Simulation summary

r2SCAN gives amorphous Al55Si31Mg14 oxide (remark: a learned potential made the glass) a static dielectric constant of 6.94. r2SCAN gives a-Si0.72Na0.21Zr0.07O1.685 (remark: a learned potential made the glass) a static dielectric constant of 5.70. r2SCAN predicts that a-Al0.78Y0.22O1.5 (remark: a learned potential made the glass) has a static dielectric constant of 9.50. r2SCAN predicts that a-Ge0.19Se0.54S0.27 (remark: a learned potential made the glass) has a static dielectric constant of 6.70. r2SCAN predicts that a-Zr0.89Ti0.11O2 (remark: a learned potential made the glass) has a static dielectric constant of 25.5. r2SCAN gives amorphous Hf56Si15Zr15Al14 oxide (remark: a learned potential made the glass) a static dielectric constant of 16.0. r2SCAN predicts that amorphous Ge15Se75Te10 (remark: a learned potential made the glass) has a static dielectric constant of 9.96. r2SCAN gives a-Al0.65Ti0.19La0.16O1.595 (remark: a learned potential made the glass) a static dielectric constant of 12.7. r2SCAN predicts that a-Sn0.13Ge0.48Te0.23Se0.16 (remark: a learned potential made the glass) has a static dielectric constant of 31.0. r2SCAN predicts that a-Ga0.4Sn0.34Zn0.26O1.54 (remark: a learned potential made the glass) has a static dielectric constant of 13.3. r2SCAN gives InGeOx glass (In:Ge = 94:6) (remark: a learned potential made the glass) a static dielectric constant of 17.7. r2SCAN predicts that a-Ge0.23P0.09Se0.68 (remark: a learned potential made the glass) has a static dielectric constant of 8.72.